HgCd2O3 (C2/m, #12), temperature: 300, mass of: Hg, mass: 24.0
functional: Boltzmann equation in r2SCAN, with Hg's mass set to 24
mean lattice thermal conductivity at 300 K by the Boltzmann equation in r2SCAN, with one element's mass changed: 6.90 W/(m K)
lattice thermal conductivity in its best direction at 300 K by the Boltzmann equation in r2SCAN, with one element's mass changed: 9.32 W/(m K)
lattice thermal conductivity in its worst direction at 300 K by the Boltzmann equation in r2SCAN, with one element's mass changed: 5.20 W/(m K)
ratio of the best direction's lattice thermal conductivity to the worst's at 300 K by the Boltzmann equation in r2SCAN, with one element's mass changed: 1.79
mean lattice thermal conductivity with one isotope of each element at 300 K by the Boltzmann equation in r2SCAN, with one element's mass changed: 6.96 W/(m K)
mean width of the phonons, as a share of their frequency, at 300 K by the Boltzmann equation in r2SCAN, with one element's mass changed: 3.87 %

MgBe2Se3 (Cc, #9), temperature: 300, mass of: Be, mass: 65.4
functional: Boltzmann equation in r2SCAN+rVV10, with Be's mass set to 65.4
mean lattice thermal conductivity at 300 K by the Boltzmann equation in r2SCAN, with one element's mass changed: 12.02 W/(m K)
lattice thermal conductivity in its best direction at 300 K by the Boltzmann equation in r2SCAN, with one element's mass changed: 12.40 W/(m K)
lattice thermal conductivity in its worst direction at 300 K by the Boltzmann equation in r2SCAN, with one element's mass changed: 11.68 W/(m K)
ratio of the best direction's lattice thermal conductivity to the worst's at 300 K by the Boltzmann equation in r2SCAN, with one element's mass changed: 1.06
mean lattice thermal conductivity with one isotope of each element at 300 K by the Boltzmann equation in r2SCAN, with one element's mass changed: 12.34 W/(m K)
mean width of the phonons, as a share of their frequency, at 300 K by the Boltzmann equation in r2SCAN, with one element's mass changed: 0.62 %

silver sesquioxide (Ag2O3) (Fdd2, #43), temperature: 300, mass of: O, mass: 107.9
functional: Boltzmann equation in r2SCAN, with O's mass set to 107.9
mean lattice thermal conductivity at 300 K by the Boltzmann equation in r2SCAN, with one element's mass changed: 8.10 W/(m K)
lattice thermal conductivity in its best direction at 300 K by the Boltzmann equation in r2SCAN, with one element's mass changed: 9.83 W/(m K)
lattice thermal conductivity in its worst direction at 300 K by the Boltzmann equation in r2SCAN, with one element's mass changed: 5.13 W/(m K)
ratio of the best direction's lattice thermal conductivity to the worst's at 300 K by the Boltzmann equation in r2SCAN, with one element's mass changed: 1.92
mean lattice thermal conductivity with one isotope of each element at 300 K by the Boltzmann equation in r2SCAN, with one element's mass changed: 8.12 W/(m K)
mean width of the phonons, as a share of their frequency, at 300 K by the Boltzmann equation in r2SCAN, with one element's mass changed: 0.70 %

NaGe2N3 (Cmc21, #36), temperature: 300, mass of: Na, mass: 92.0
functional: Boltzmann equation in r2SCAN, with Na's mass set to 92
mean lattice thermal conductivity at 300 K by the Boltzmann equation in r2SCAN, with one element's mass changed: 16.93 W/(m K)
lattice thermal conductivity in its best direction at 300 K by the Boltzmann equation in r2SCAN, with one element's mass changed: 18.37 W/(m K)
lattice thermal conductivity in its worst direction at 300 K by the Boltzmann equation in r2SCAN, with one element's mass changed: 15.39 W/(m K)
ratio of the best direction's lattice thermal conductivity to the worst's at 300 K by the Boltzmann equation in r2SCAN, with one element's mass changed: 1.19
mean lattice thermal conductivity with one isotope of each element at 300 K by the Boltzmann equation in r2SCAN, with one element's mass changed: 17.21 W/(m K)
mean width of the phonons, as a share of their frequency, at 300 K by the Boltzmann equation in r2SCAN, with one element's mass changed: 0.95 %